Calculations on MnH2Cl2 (C2/m, No. 12) with r²SCAN+U+rVV10 yield a hole mass within layers of 1.9 m_e, a hole density of states mass of 4.6 m_e, an effective density of valence states at 300 K of 2.5e+20 per cm³, a distance to the next valence band of its spin of 0.00 eV and a distance to the valence top of the other spin of 1.34 eV. With r²SCAN+rVV10, we obtain for EuSnI4 (P2/m, No. 10) a hole mass within layers of 18 m_e, a hole density of states mass of 16 m_e, an effective density of valence states at 300 K of 1.6e+21 per cm³, a distance to the next valence band of its spin of 0.00 eV and a distance to the valence top of the other spin of 1.90 eV. With r²SCAN+rVV10, we obtain for Tl4NpS4 (C2/m) a hole mass within layers of 1.2 m_e, a hole density of states mass of 0.66 m_e, an effective density of valence states at 300 K of 1.3e+19 per cm³, a distance to the next valence band of its spin of 0.32 eV and a distance to the valence top of the other spin of 0.35 eV. Calculations on Pd2CrO6 (P-1) with r²SCAN+rVV10 yield a hole mass within layers of 1.9 m_e, a hole density of states mass of 4.4 m_e, an effective density of valence states at 300 K of 2.3e+20 per cm³, a distance to the next valence band of its spin of 0.00 eV and a distance to the valence top of the other spin of 0.14 eV. With r²SCAN+rVV10, we obtain for C14H16MnN2O6 (P21/c) a hole mass within layers of 26 m_e, a hole density of states mass of 12 m_e, an effective density of valence states at 300 K of 1.1e+21 per cm³, a distance to the next valence band of its spin of 0.00 eV and a distance to the valence top of the other spin of 2.04 eV. Calculations on IrF4 (Cmce) with r²SCAN+rVV10 yield a hole mass within layers of 9.9 m_e, a hole density of states mass of 11 m_e, an effective density of valence states at 300 K of 9.4e+20 per cm³, a distance to the next valence band of its spin of 0.00 eV and a distance to the valence top of the other spin of 0.26 eV. Calculations on C12H8Eu2N4O14 (C2/c, No. 15) with r²SCAN+rVV10 yield a hole mass within layers of 3.5 m_e, a hole density of states mass of 3.4 m_e, an effective density of valence states at 300 K of 1.6e+20 per cm³, a distance to the next valence band of its spin of 0.02 eV and a distance to the valence top of the other spin of 0.03 eV. Calculations on Mn5SnBr12 (C2/m, No. 12) with r²SCAN+U+rVV10 yield a hole mass within layers of 2.8 m_e, a hole density of states mass of 4.7 m_e, an effective density of valence states at 300 K of 2.5e+20 per cm³, a distance to the next valence band of its spin of 0.58 eV and a distance to the valence top of the other spin of 0.08 eV. Calculations on NaPaBr4 (C2/m) with r²SCAN+rVV10 yield a hole mass within layers of 3.0 m_e, a hole density of states mass of 8.9 m_e, an effective density of valence states at 300 K of 6.7e+20 per cm³ and a distance to the next valence band of its spin of 0.00 eV. With r²SCAN+rVV10, we obtain for AgCrP2Se6 (C2, No. 5) a hole mass within layers of 0.88 m_e, a hole density of states mass of 0.75 m_e, an effective density of valence states at 300 K of 1.6e+19 per cm³, a distance to the next valence band of its spin of 0.22 eV and a distance to the valence top of the other spin of 0.07 eV. Calculations on EuO(NO3) (Aem2) with r²SCAN+rVV10 yield a hole mass within layers of 1.7 m_e, a hole density of states mass of 2.4 m_e, an effective density of valence states at 300 K of 9.3e+19 per cm³, a distance to the next valence band of its spin of 0.10 eV and a distance to the valence top of the other spin of 0.97 eV. Calculations on Ca2EuI6 (C2/m, No. 12) with r²SCAN+rVV10 yield a hole mass within layers of 17 m_e, a hole density of states mass of 12 m_e, an effective density of valence states at 300 K of 1e+21 per cm³, a distance to the next valence band of its spin of 0.00 eV and a distance to the valence top of the other spin of 2.55 eV.